First-principles data

crystal & system & method & remark & ¹⁷O NMR quadrupolar coupling parameter C_Q [MHz] \\
\hline
a-InGaZnO$_4$ at a low density of 5.24 g/cm³ & O atom (bonded to 2 In, 1 Ga and 1 Zn; 2.61 Å from the defect) at an O vacancy holding one H (charge -1; as H on metal; the missing O was bonded to 2 In and 2 Zn; nearest metals In at 1.7 Å, Zn at 1.8 Å, In at 2.1 Å, Zn at 2.3 Å and Ga at 3.4 Å) & HSE06 on r2SCAN geometries & such values missed their lab check; a learned potential made the glass; it may ionize in a larger cell; metals trap two of the electrons, and in HSE06 such forms are almost never as stable as charge +1 & -3.29 \\